{"compound": "N at the grain boundary of a Σ7 (321)[-111] symmetric tilt bicrystal of fcc Rh", "system": "interstitial solute, N/A = 1.23 nm⁻²", "method": "r2SCAN", "shortest N-Rh contact [angstrom]": 1.93, "net atomic charge of the N solute from Bader analysis [e]": -0.85, "expansion normal to the boundary relative to the clean boundary [angstrom]": 0.09}